Calculated properties

Task: estimate the r²SCAN shifted to the HSE06 gap result for F5GaZr in C2/c.
Answer: E_onset (direct absorption, α = 1/μm) 5.08 eV, calculated absorption edge offset above Eg 0.52 eV, E_onset (direct absorption, α = 10/μm) 5.35 eV, absorption coefficient at 589 nm from direct transitions 0.00 per μm and ideal solar cell efficiency for a 0.5 μm thick absorber with direct absorption only 0.0 %

Q: What does r2SCAN meta-GGA give for the 151Eu Mössbauer spectrum of EuPd3Al2 in P6/mmm?
A: The Eu isomer shift δ (vs. EuF3) is -7.9 mm/s, the nuclear quadrupole coupling constant of europium is 6.14 mm/s, the electric field gradient Vzz at Eu is 4.88 ×10²¹ V/m² and the (Vxx − Vyy)/Vzz at the Eu site is 0.00.

Task: estimate the r2SCAN meta-GGA result for BaO5PdY2 in P4/mbm.
Answer: modulus of rigidity 69.3 GPa, Young's modulus 180 GPa, Poisson's ratio 0.30, ρ_calc 6.68 g/cc, K 146 GPa and universal anisotropy index A^U 0.31

Q: What does r²SCAN with spin–orbit coupling give for CaCN2 (calcium carbodiimide) in P21/c?
A: The VB spin splitting is 0.00 meV, the valence-band spin-splitting coefficient α is 0.00 eV Å, the conduction-electron spin splitting is 0.00 meV and the k-linear conduction-band spin-splitting coefficient is 0.00 eV Å.

Task: estimate the r2SCAN meta-GGA result for LiO2Sm in P21/c.
Answer: electric field gradient Vzz at Li 0.139 ×10²¹ V/m², (Vxx − Vyy)/Vzz at the Li site 0.79, Li quadrupolar coupling magnitude 0.134 MHz and Li NQR frequency ν_NQR (highest line) 0.074 MHz

Q: What does r²SCAN+U shifted to the HSE06 gap give for AlFeMgO4 in P4122?
A: The long-wavelength index of refraction is 1.89, the ε_inf is 3.57, the optical constant n at 589 nm is 1.94, the long-wavelength Δn is 0.013, the double refraction for 589 nm light is 0.015 and the Abbe no. is 25.

Task: estimate the r2SCAN meta-GGA result for Cl2O2Sr2Zn in I4/mmm.
Answer: shortest Zn–O bond length 2.03 Å, shortest Sr–O bond length 2.61 Å and shortest Zn–Cl bond length 2.77 Å

Task: estimate the r²SCAN+U result for K2Cu5(OH)4Cl8·2H2O in Pc.
Answer: calculated VBM–CBM gap 1.6 eV